Simulation summary

[SOGGA] rhombohedral AlGa2Pd4Sc (#166), (10-10) facet, 6.3 Å slab: electron work function = 3.98 eV
[PBEsol] tetragonal Ge2Ni7Si (#139), (100) facet, 7.2 Å slab: electron work function = 4.65 eV
[HSE06] tetragonal Ag2BeSe4Si (#82): length of lattice vector a = 5.908 angstrom, lattice parameter c = 10.28 angstrom
[optB88-vdW] hexagonal GST147 (P-3m1), Lu on the Sb site (site 1 of 2), substitution level 1/12 (remark: doubtful: it includes the strain energy of another functional's geometry): energy of substitution = -3.00 eV
[r²SCAN] trigonal Ge5Sn (#156), point defect Sn(Ge)^{0} (site 5 of 10), 48-atom supercell, Sn-rich conditions: defect formation energy = 0.21 eV
[HSE06] trigonal As2Hf6V (#157): electronic density of states near the Fermi level (within about 0.4 eV) = 0.560 states/eV per atom
[LDA] trigonal MoO8ReV (#156): electronic density of states near the Fermi level (within about 0.4 eV) = 0.325 states/eV per atom, spin polarization P close to the Fermi level = 56.68 %, maximum local spin moment = 1.348 Bohr magnetons
[r²SCAN] Nb2Te3 (P21/m), neutral Nb vacancy (8-fold site), 30-atom cell: electronic density of states near the Fermi level (within about 0.4 eV) = 0.503 states/eV per atom
[HISS] rhombohedral C3W2Zr2 (#166), point defect Hf(W), 1 in every 8 substituted: electronic density of states near the Fermi level (within about 0.4 eV) = 0.252 states/eV per atom
[PBEsol] tetragonal NiCo2S4 (nickel cobalt sulfide) (#141), point defect Sb(Ni), 1 in every 4 substituted: electronic density of states near the Fermi level (within about 0.4 eV) = 0.484 states/eV per atom
[r²SCAN] monoclinic Ge4Hf2Ti3 (#14), (010) facet, 3.4 Å slab: mean nearest-neighbour distance = 2.600 angstrom, distance between the top and bottom atomic planes of the slab = 2.266 angstrom, minimum interatomic distance = 2.561 angstrom
[PBEsol] monoclinic Hf5N6Sc (#12), point defect Sc(Hf)^{0} (site 2 of 3), 36-atom cell, μi = μi(pure element): defect formation energy = -0.79 eV
[PET-OMat-S (machine-learned potential)] cubic NiRhScZn (#216), point defect Fe(Ni), 1 in every 8 substituted: energy of substitution = 1.16 eV
[r²SCAN] HfPt3Se8, point defect Nb(Pt) (site 2 of 2) in a sheet, 1 in every 9 substituted: electron work function = 4.87 eV
[r²SCAN] orthorhombic Cu2HgSe2SiTe2 (#42): length of lattice vector a = 8.436 angstrom, b lattice parameter = 8.490 angstrom, lattice parameter c = 11.29 angstrom, mass per unit volume = 6.314 g/cm^3, mean nearest-neighbour distance = 2.460 angstrom, minimum interatomic distance = 2.317 angstrom
[N12] monoclinic Nb2Pt3 (#12), point defect Au(Pt) (next to 8 Nb and 4 Pt), 1 in every 21 substituted: electronic density of states near the Fermi level (within about 0.4 eV) = 0.668 states/eV per atom